{"formula": "Au₂Na", "sg": "I4₁/amd", "case": "neutral Au_Na center, (001)-oriented, in-plane biaxial strain of -0.5%, supercell size 24 atoms", "xc": "DFT-PBE", "mean outward shift of the defect site's first shell of neighbours [Å]": -0.033, "largest shift of a host atom [Å]": 0.117}